DFT results

Formula & Case & Functional & Surface formation energy [J m-2] \\
\hline
naquite (FeSi) & (221) facet & r²SCAN & 2.26 \\